Calculated properties

We ran a mean-field microkinetic model on RPBE//rev-vdW-DF2 (worse than guessing on published processes) on thermal ALD of TiN on N/Ti-terminated TiN(100) using TiCl4 and then N2H4 (doses: 10 Pa for 2 s then 100 Pa for 10 s, with 5 s purges) (remark: this model missed its lab check; the model lacks some of a nitride's states, so a lack of growth may be false; no growth of TiN; that may be false, as this functional puts deposition too far uphill) and found that its net N growth per cycle (400 °C) is 0.00 atoms/nm² and its net Ti growth per cycle (400 °C) is 0.00 atoms/nm².